Calculations on the (001) face of Hf2N (Pnnm, no. 58) (9.6 Å thick layer) with r2SCAN+D3(BJ)-ATM yield a work function Φ of 3.27 eV. Calculations on the (100) face of Al6NiCo5 (P2/m, no. 10) (12.0 Å thick layer) with HSE06 yield a work function Φ of 4.93 eV. With vdW-DF3-opt2, we obtain for the point defect Ti_i^{0} in Ti8N3O (C2/m, no. 12) (36-atom host supercell, chemical potentials taken from the elemental phases) (remark: doubtful: it includes the strain energy of another functional's geometry) an energy of formation of 4.63 eV. Calculations on the (100) face of GaZn2Co2 (P4/mbm, no. 127) (5.9 Å thick layer) with AM05 yield a work function Φ of 3.89 eV. With MACE-MPA-0 (machine-learned potential), we obtain for a neutral vanadium-on-Mo antisite defect in CrMoV2 (Fm-3m, no. 225) (32-atom host supercell, chemical potentials taken from the elemental phases) an energy of formation of 0.12 eV. With MN12-SX, we obtain for CsTlK2S2 (Pmn21) a median optical excitation energy of 5.338 eV. With r²SCAN, we obtain for the point defect In_Cd in BiCdCsBr6 (P312, no. 149) (substituted fraction x = 1/6) a unit cell dimension a of 7.340 Å, a c of 8.143 Å, an average distance from the dopant site to its 6 nearest neighbors of 2.920 Å and a relative change in mean atomic volume of 0.569 %. Calculations on Pd substituting for Au in beta-Ti3Au (Pm-3n) (1 in 16) with PBEsol yield a D(E) averaged from about 0.4 eV below to about 0.4 eV above E_F of 1.056 states/eV per atom. Calculations on the point defect V_O^{0} (3-fold site) in Hf2BiNaO6 (C2/m, no. 12) (30-atom host supercell, chemical potentials taken from the elemental phases) with r²SCAN (remark: doubtful) yield an energy of formation of 4.42 eV. Calculations on SnBe2SiSb3As (P1, no. 1) with PBEsol yield an average volume per atom of 24.5 Å³/atom. With r2SCAN+D3(BJ)+SOC, we obtain for the (100) face of In3Mg2Ca3 (Immm, no. 71) (11.7 Å thick layer) a work function Φ of 3.55 eV. With optPBE-vdW, we obtain for the point defect As_V in L12 Co3V (substituted fraction x = 1/8) (remark: doubtful: it includes the strain energy of another functional's geometry) a ΔE_sub of 0.91 eV. With OFR2, we obtain for Li2BaCd2SiGe (C2/m) (remark: doubtful: it includes the strain energy of another functional's geometry) a ΔH_f of -0.40 eV/atom. Calculations on Sn8Pt3Ni5 (C2/m, no. 12) with HSE06 yield a D(E) averaged from about 0.4 eV below to about 0.4 eV above E_F of 0.313 states/eV per atom. With PBEsol0, we obtain for Ga5BAs6 (Pm, no. 6) an E_onset (α = 10 μm⁻¹) of 3.153 eV, a 589 nm reflectivity of 29.02 %, a refractive index n (λ = 589 nm) of 3.335, an extinction coefficient at 589 nm of 0.021, a refractive index n (λ = 193 nm) of 2.411 and an extinction coefficient at 193 nm of 3.216. With PET-OMAD-S (machine-learned potential), we obtain for SnIr6Ge2B6 (Fmmm, no. 69) an average volume per atom of 11.9 Å³/atom. With r²SCAN, we obtain for the (110) face of Zn2Ba (Imma, no. 74) (6.3 Å thick layer) (remark: doubtful: it includes the strain energy of another functional's geometry) a surface energy γ of 0.65 J/m². With PBEsol, we obtain for the (101) face of AlIn2Te4 (I-42m, no. 121) (11.3 Å thick layer) an ionization potential (IP) of 4.74 eV. With r2SCAN+D3(BJ), we obtain for Sb2SSe2 (Cm) an average volume per atom of 26.1 Å³/atom. With r2SCAN+D3(BJ), we obtain for Fe8S4TeSe3 (I4mm, no. 107) a ΔH_f of -0.19 eV/atom. With r2SCAN+SOC, we obtain for the (010) face of Sn5In4 (C2/m, no. 12) (4.8 Å thick layer) a theoretical bandgap of 0.00 eV. With HSE06, we obtain for In2ZnPt9 (P4/mmm, no. 123) a D(E) averaged from about 0.4 eV below to about 0.4 eV above E_F of 0.561 states/eV per atom. Calculations on AuPdV (I4mm, no. 107) with SevenNet-0 (machine-learned potential) yield an average volume per atom of 15.6 Å³/atom. With PBEsol, we obtain for the (110) face of In2CuPd3 (P4/mmm, no. 123) (9.2 Å thick layer) a work function Φ of 4.66 eV. With PBEsol, we obtain for the point defect Ga_Zn (8-fold site) in Zn3AuIr2 (C2/m, no. 12) (substituted fraction x = 1/12) a D(E) averaged from about 0.4 eV below to about 0.4 eV above E_F of 0.229 states/eV per atom. With LDA+U, we obtain for a two-dimensional structure of NpOI (P4/nmm, no. 129) (number of layers: 2) a largest atomic spin magnetic moment of 4.047 μ_B. With HSE12s+SOC, we obtain for the (010) face of Ti2HfN2 (Immm, no. 71) (4.1 Å thick layer) a work function Φ of 2.80 eV. With PBEsol, we obtain for the (110) surface of Al2AsBi (I-42d) (6.4 Å film) (remark: doubtful) a work function Φ of 4.84 eV. Calculations on the (110) surface of Mg4Sc5Rh (P4/mmm) (9.2 Å film) with r²SCAN yield a D(E) averaged from about 0.2 eV below to about 0.2 eV above E_F of 1.067 states/eV per atom. With LDA, we obtain for the (0001) face of Nb5Ta2 (R-3m, no. 166) (13.3 Å thick layer) a work function Φ of 3.71 eV. With r²SCAN, we obtain for I substituting for Te (next to 3 Cu and 2 Ti) in a sheet of Cu2TiTe3 (5.56% I) (remark: doubtful) a work function Φ of 4.29 eV. With r²SCAN, we obtain for the point defect As_C in Al2CS (P-4m2, no. 115) (substituted fraction x = 1/8) (remark: doubtful) a ΔE_sub of -0.02 eV.